compound, symmetry, theory, mean separation ⟨d⟩ between arsenic and its 6 closest neighbors [Å]
Sc₄Bi₂AsTe, Cmmm, r2SCAN, 2.784
InBi₂AsTa₄O₁₆, P1, r2SCAN, 2.256